DFT results

a shorted capacitor of polar (Pca21) Hf0.5Zr0.5O2 (001) between O-ended RuO2(100) electrodes, 8 cation planes thick, ordered alloy, rutile RuO2 strained to fit the film, abrupt single-domain model, polarization counted from cubic fluorite, with 1/2 O added for each outermost cation at its top interface, polarized toward the top interface, planes counted from the interface that the polarization points away from by r2SCAN+rVV10 (remark: not checked against measurements) -> local cation–anion polar displacement normal to the interface at cation plane 2 0.28 Å, local cation–anion polar displacement normal to the interface at cation plane 3 0.30 Å, local cation–anion polar displacement normal to the interface at cation plane 4 0.31 Å, local cation–anion polar displacement normal to the interface at cation plane 5 0.31 Å, local cation–anion polar displacement normal to the interface at cation plane 6 0.33 Å, local cation–anion polar displacement normal to the interface at cation plane 7 0.32 Å